| Crystal | System | Functional | Remark | Result |
|---|---|---|---|---|
| H-transfer step from adsorbed CH2CCH(CH2)O to the Ir(100) surface, CH2CCH(CH2)O* → CH2CH(O)CCH* + H* | - | harmonic transition-state theory on r2SCAN+rVV10//rev-vdW-DF2 | the same calculation in rev-vdW-DF2 missed its lab check on barriers | log10 of the forward rate constant in s⁻¹ at 200 °C 12.1; log10 of the forward rate constant in s⁻¹ at 300 °C 12.3; log10 of the forward rate constant in s⁻¹ at 400 °C 12.5; log10 of the site-normalized backward rate constant in s⁻¹ at unit coverages, 300 °C 6.8 |
| reaction Ru(dmbd)(CO)2* → Ru(dmbd)(CO)* + CO* on Ru(10-15) | dmbd: 2,3-dimethylbutadiene | harmonic transition-state theory on r2SCAN+rVV10//rev-vdW-DF2 | the same calculation in rev-vdW-DF2 missed its lab check on barriers; a bond is so stretched that an adsorbate may be little more than its pieces; the path may not begin at the reactant's pose; no saddle, as the path falls straight to the products | log10 of the forward rate constant in s⁻¹ at 200 °C 12.4; log10 of the forward rate constant in s⁻¹ at 300 °C 12.5; log10 of the forward rate constant in s⁻¹ at 400 °C 12.6 |
| CHCHC* dissociation into C2H2* and C* on the Al-terminated NiAl(100) surface | - | harmonic transition-state theory on r2SCAN+rVV10//rev-vdW-DF2 | the same calculation in rev-vdW-DF2 missed its lab check on barriers | log10 of the forward rate constant in s⁻¹ at 200 °C 2.7; log10 of the forward rate constant in s⁻¹ at 300 °C 4.5; log10 of the forward rate constant in s⁻¹ at 400 °C 5.7; log10 of the site-normalized backward rate constant in s⁻¹ at unit coverages, 300 °C -3.4 |
| HCOOH* → HCO* + OH* on N(CH3)2-precovered Mo(110) (4.5 N(CH3)2/nm²) | 1.12 nm² cell | harmonic transition-state theory on r2SCAN+rVV10//rev-vdW-DF2 | the same calculation in rev-vdW-DF2 missed its lab check on clean surfaces' barriers; the layer rearranges into a higher form than its reference, and a lower one may exist | log10 of the forward rate constant in s⁻¹ at 200 °C 8.2; log10 of the forward rate constant in s⁻¹ at 300 °C 9.0; log10 of the forward rate constant in s⁻¹ at 400 °C 9.5; log10 of the site-normalized backward rate constant in s⁻¹ at unit coverages, 300 °C -5.9 |
| elementary step HCOOH* → COOH* + H* on CH2CHCH2-covered Rh(111) with 3.0 preadsorbed CH2CHCH2 per nm² | 1.01 nm² cell | harmonic transition-state theory on r2SCAN+rVV10//rev-vdW-DF2 | the same calculation in rev-vdW-DF2 missed its lab check on clean surfaces' barriers; the slab's lower magnetic state isn't used | log10 of the forward rate constant in s⁻¹ at 200 °C 10.2; log10 of the forward rate constant in s⁻¹ at 300 °C 10.7; log10 of the forward rate constant in s⁻¹ at 400 °C 11.0 |
| *SiFI → *SiI + *F on the Co/Si-terminated CoSi2(110) facet | - | harmonic transition-state theory on r2SCAN+rVV10//rev-vdW-DF2 | the same calculation in rev-vdW-DF2 missed its lab check on barriers | log10 of the forward rate constant in s⁻¹ at 200 °C 3.1; log10 of the forward rate constant in s⁻¹ at 300 °C 4.8; log10 of the forward rate constant in s⁻¹ at 400 °C 5.9; log10 of the site-normalized backward rate constant in s⁻¹ at unit coverages, 300 °C 2.6 |
| the reaction Al(N(CH3)2)Cl2* → Al(N(CH3)2)Cl* + Cl* on Al/Cu-terminated θ-CuAl2(101) | - | harmonic transition-state theory on r2SCAN+rVV10//rev-vdW-DF2 | the same calculation in rev-vdW-DF2 missed its lab check on barriers | log10 of the forward rate constant in s⁻¹ at 200 °C 8.5; log10 of the forward rate constant in s⁻¹ at 300 °C 9.2; log10 of the forward rate constant in s⁻¹ at 400 °C 9.7; log10 of the site-normalized backward rate constant in s⁻¹ at unit coverages, 300 °C 10.0; log10 of the reactive uptake coefficient per gas-surface collision at T = 300 °C 0.0 |
| the reaction CHCC* → CH* + C2* on Al-terminated D023-ZrAl3(110) | - | harmonic transition-state theory on rev-vdW-DF2 | this method missed its lab check on barriers | log10 of the forward rate constant in s⁻¹ at 200 °C -2.6; log10 of the forward rate constant in s⁻¹ at 300 °C 0.1; log10 of the forward rate constant in s⁻¹ at 400 °C 2.0; log10 of the site-normalized backward rate constant in s⁻¹ at unit coverages, 300 °C 3.6 |
| reaction SiH3Cl* → SiH3* + Cl* on Si-terminated tetragonal MoSi2(112) precovered with 4.0 N(CH3)2 per nm² | 1.24 nm² cell | harmonic transition-state theory on r2SCAN+rVV10//rev-vdW-DF2 | the same calculation in rev-vdW-DF2 missed its lab check on clean surfaces' barriers; the barrier may be too low, as DFT didn't follow the whole path | log10 of the forward rate constant in s⁻¹ at 200 °C -4.2; log10 of the forward rate constant in s⁻¹ at 300 °C -1.3; log10 of the forward rate constant in s⁻¹ at 400 °C 0.7; decadic logarithm of the reactive sticking coefficient at 300 °C in the absence of blocking by the layer -14.0 |
| reaction Al(N(CH3)2)3* → Al(N(CH3)2)2* + N(CH3)2* on Al-terminated RuAl(100) precovered with 11.2 F per nm² | 1.61 nm² cell | harmonic transition-state theory on RPBE//rev-vdW-DF2 | the layer rearranges into a higher form than its reference, and a lower one may exist; the barrier may be too high, as the path starts above the reactants' lowest state; the search may have missed a lower arrangement of the layer; may be too fast, as any rise to the separated fragments isn't counted | log10 of the forward rate constant in s⁻¹ at 200 °C 12.3; log10 of the forward rate constant in s⁻¹ at 300 °C 12.9; log10 of the forward rate constant in s⁻¹ at 400 °C 13.1 |